First-principles data

Crystal & Symmetry & System & Theory & Remark & Result \\
\hline
tetragonal GeK$_{2}$MgTe$_{4}$ & I$\bar{4}$2m & - & GGA-PBEsol & without LO-TO splitting & highest Γ-point phonon frequency 262 cm^-1 \\
rhombohedral NiPdSi$_{4}$ & R$\bar{3}$m & - & DFT-LDA & - & density of electronic states g(E) within roughly 0.2 eV on either side of the Fermi level 0.330 states/eV per atom \\
Cu3Au-type Pt$_{3}$Sn & - & +1% biaxial strain in the (111) plane, other dimensions held & GGA-PBEsol & - & lowest ω$_{opt}$(Γ) (< 0 if imaginary) 82.61 cm^-1 \\
rhombohedral Ba$_{2}$Zn$_{3}$ & R$\bar{3}$m & - & GGA-PBEsol & - & second-order elastic constant C$_{33}$ 25.09 GPa; second-order elastic constant C$_{44}$ 8.14 GPa; direction-averaged Drude plasma frequency 3.087 eV; free-carrier plasma energy in the ab plane 3.265 eV; c-axis unscreened plasma energy 2.694 eV; direction-averaged ρλ 19.94 10⁻¹⁶ Ω m² \\
monoclinic S$_{3}$SeSi$_{2}$ & C2 & - & PBEsol+D3(BJ) & - & harmonic mean of the directional hole effective masses 0.912 m_e; mixing energy relative to SiS$_{2}$ and SiSe$_{2}$ in the I$\bar{4}$2d structure 4.921 meV atom⁻¹ \\
3R-S$_{2}$W & R3m & -0.5% uniaxial strain along [11-20] & GFN1-xTB (tight binding) & doubtful: it relaxed to a cell whose proportions differ from the given one's by over 8% & strain energy per atom 0.261 meV atom⁻¹; stress along the uniaxial loading direction (positive for tension) -1.006 GPa \\
monoclinic Al$_{2}$O$_{4}$Sr & C2 & -1.5% biaxial strain in the (010) plane & GGA-PBEsol & - & strain energy per atom 2.667 meV atom⁻¹; average in-plane stress (σ$_{xx}$ + σ$_{yy}$)/2 (tensile > 0) -2.103 GPa \\
tetragonal F$_{6}$K$_{2}$LuNa & I4/m & - & DD-RSH-CAM & - & computed E$_{g}$ 13.4 eV \\
rhombohedral MgSe$_{4}$Tl$_{2}$ & R$\bar{3}$m & - & M06-SX & - & computed smallest valence-to-conduction band gap at the same k-point 0.968 eV \\
cubic Al$_{2}$CuIr & Fm$\bar{3}$m & - & DFT-LDA & - & formation enthalpy -0.6 eV/atom \\
tetragonal CoPt$_{8}$ & I4/mmm & at 15 GPa & mBEEF & - & computed E$_{g}$ 0.0 eV \\
orthorhombic Cu$_{2}$Mg$_{3}$NiY$_{6}$ & Cmmm & -1% biaxial strain in the (010) plane & optB88-vdW & - & density of electronic states g(E) within roughly 0.4 eV on either side of the Fermi level 0.858 states/eV per atom \\